With DFT (r2SCAN), we obtain for Ru2NiCu [R-3m, rhombohedral] a lowest Γ-point phonon frequency excluding acoustic modes (imaginary reported as negative) of 87.88 cm-1.

With N12, we obtain for K2InH5 [P4/mmm, tetragonal] (remark: without LO-TO splitting) a highest-frequency Γ mode without LO–TO splitting of 1439 cm-1.

Calculations on MgZrIrAl [F-43m, cubic] with hybrid DFT (HSE06) yield a formation energy of -0.81 eV/atom.

With DFT (PBEsol), we obtain for RbHS [Cmcm] (at 4.5 GPa) (remark: without LO-TO splitting) a highest-frequency Γ mode without LO–TO splitting of 2567 cm-1.

With PET-OMat-S (machine-learned potential), we obtain for NiPd3Co4 [C222] (remark: without LO-TO splitting) a highest-frequency Γ mode without LO–TO splitting of 249 cm-1.

Calculations on Ag3Si [P6_3/mmc, hexagonal] with DFT (r2SCAN) yield a formation energy of 0.22 eV/atom.

With PET-MAD-S 1.6 (machine-learned potential), we obtain for Hf2TaNb5S12 [P1] a bulk modulus K of 66 GPa.

Calculations on B19 TiPt ((001) in-plane biaxial strain of +2%, no out-of-plane cell relaxation) with EAM (force field) (remark: without LO-TO splitting) yield a highest-frequency Γ mode without LO–TO splitting of 228 cm-1.

Calculations on ordered In0.5Ga0.5As0.5Sb0.5 [Pmm2, orthorhombic] (uniaxial [100] strain of -4.5%, laterally clamped) with hybrid DFT (HSE06) yield a computed minimum vertical band gap of 0.234 eV.

Calculations on CdPbC4N4S4 [C2, monoclinic] with DFT (PBEsol) yield an εs of 9.4.

With DFT (PBEsol), we obtain for GaAl2B2N5 [Imm2] (remark: doubtful) a harmonic average of the effective mass of holes over crystal directions of 0.687 m_0.

With hybrid DFT (HSE06), we obtain for CdMn2NAs [Cmcm, orthorhombic] a maximum local spin moment of 3.604 μ_B.

With DFT-LDA, we obtain for Sc4SbAs3 [Pm-3m] a speed of sound (shear waves, polycrystal) of 3.159 km s⁻¹ and a Debye temperature derived from elastic moduli of 382.5 K.

Calculations on ordered ZrZnAgIn0.5Al0.5 [P-4m2, tetragonal] with HSE12s+SOC yield a computed energy band gap of 0.00 eV.

With r2SCAN+SOC, we obtain for stannite CZSiS a formation energy of -0.69 eV/atom.

With hybrid DFT (HSE06), we obtain for LiCu3 [Pm-3m, cubic] a formation energy of -0.02 eV/atom.

Calculations on MnIr2 [Cmmm] (+1.2% uniaxial strain along [010]) with r2SCAN+rVV10 yield a DOS within ~0.2 eV of EF of 0.914 states/eV per atom, a spin polarization near the Fermi level of 55.52 %, a maximum local spin moment of 3.433 μ_B, an energy difference ΔE with respect to the unstrained lattice of 1.942 meV atom⁻¹ and an applied uniaxial stress (σ > 0 for tension) of 3.696 GPa.

Calculations on SrGeBr6 [Fm-3m, cubic] with hybrid DFT (HSE06) yield a computed minimum vertical band gap of 1.346 eV, a Hill-averaged shear modulus GH of 5.80 GPa, a polycrystalline Young's modulus (Hill) of 15.81 GPa, a C11 of 46.11 GPa, a C12 of 5.70 GPa and a C44 of 1.61 GPa.

Calculations on Ni2Ge3O8 [C2/m, monoclinic] with PBEsol+U yield a maximum local spin moment of 1.814 μ_B.

With PET-MAD-S 1.6 (machine-learned potential), we obtain for KPN2 [Fd-3m, cubic] a cell volume per atom of 12.7 A^3/atom.

With M05, we obtain for ordered In0.5Ga0.5As [Cm, monoclinic] a computed minimum vertical band gap of 1.344 eV. In the lab, In0.5Ga0.5As (alloy, F-43m) shows a band gap of 0.75 eV.

With DFT (r2SCAN), we obtain for MnP-type NiSi [Pnma] a formation energy of -0.48 eV/atom. As measured, NiSi (Pnma) has a formation enthalpy of -20.6 kcal/mol (298 K).

With PET-OMat-S (machine-learned potential), we obtain for PtPdNi4 [F-43m, cubic] a cell volume per atom of 12.4 A^3/atom.

Calculations on AlB2-type titanium diboride with DFT (r2SCAN) (remark: doubtful) yield a free-carrier plasma energy in the c direction of 3.514 eV.

Calculations on romarchite (tin(II) oxide) (ε_[110] = -1%, uniaxial) with HSE06+D3(BJ) yield a computed energy band gap of 0.00 eV. In experiments on unstrained SnO (P4/nmm), the band gap is 0.7 eV (indirect, approximate).

With r2SCAN+SOC, we obtain for Hf3W2 [R-3m, rhombohedral] (at the lattice parameters of Ta3W2) a DOS within ~0.2 eV of EF of 0.816 states/eV per atom.

Calculations on YScPd2Ga2 [P-3m1] with DFT (r2SCAN) yield a computed energy band gap of 0.00 eV.

Calculations on K3AgCl4 [Cmmm, orthorhombic] with DFT-LDA yield a mean electronic dielectric constant ε∞ of 2.864 and a direction-averaged n(0) of 1.692.

Calculations on Mg4IrCuIn2 [P-6m2, hexagonal] with MACE-MPA-0 (machine-learned potential) yield a bulk modulus K of 66 GPa.

With PET-OMAD-S (machine-learned potential), we obtain for ScYN2 [P-3m1, trigonal] (remark: without LO-TO splitting) a highest-frequency Γ mode without LO–TO splitting of 610 cm-1.

Calculations on YScIn2N4 [I4/mmm] (at 8 GPa) with DFT (r2SCAN) yield a lowest Γ-point phonon frequency excluding acoustic modes (imaginary reported as negative) of 129.5 cm-1.

Calculations on Na2Pt3Te4 [Fmmm] with DFT (PBEsol) yield a cell volume per atom of 25.7 A^3/atom.